First-principles data

| compound | space group | method | bulk modulus [GPa] | lab value |
|---|---|---|---|---|
| ε-Cu3Sb | - | PBEsol | 108 | - |
| Hf15RuSi16 | Cm, monoclinic | r2SCAN | 156 | - |
| Zr4CO | Pnc2, orthorhombic | r2SCAN | 161 | - |
| TbSeBr | Pmmn, orthorhombic | r2SCAN+rVV10 | 27 | - |
| Ba2MoO4 | I4/mmm | r2SCAN+rVV10 | 131 | - |
| Ca2Pd2Sn | C2/c | r2SCAN+rVV10 | 68 | - |
| LaRuSi | P4/nmm, tetragonal | r2SCAN+rVV10 | 77 | - |
| Ca3BN3 | P4/mmm | r2SCAN | 88 | - |
| Zr4ZnGa3 | Pmm2, orthorhombic | r2SCAN | 120 | - |
| Y5Ga2Sb | I4/mcm, tetragonal | r2SCAN | 61 | - |
| In24RuAs7Se24 | P1, triclinic | r2SCAN+rVV10 | 36 | - |
| CaVP2O7 | P-1, triclinic | r2SCAN+U | 80 | - |
| HfZr27Te26 | Amm2, orthorhombic | r2SCAN | 98 | - |
| Cu2HgSnTe3Se | Cm | r2SCAN+rVV10 | 54 | - |
| CaGa2 | P63/mmc, hexagonal | r2SCAN | 55 | - |
| Ti2CS MAX phase | - | r2SCAN | 189 | bulk modulus = 191 GPa (MAX phase) |
| Li4Sr3Si2N6 | C2/m, monoclinic | r2SCAN | 99 | - |
| TiWB | C2/m | r2SCAN | 260 | - |
| NiPdSi2 | Pmn21, orthorhombic | r2SCAN | 170 | - |
| Sc4GeTe4 | C2/m, monoclinic | r2SCAN | 48 | - |
| La3LuCu28O48 | Fm-3, cubic | r2SCAN+U | 201 | - |
| chalcopyrite MgSiAs2 | I-42d, tetragonal | r2SCAN | 66 | - |
| cryolite-type Na3InF6 | - | r2SCAN+rVV10 | 50 | - |
| EuAuIn2 | Cmcm, orthorhombic | r2SCAN | 61 | - |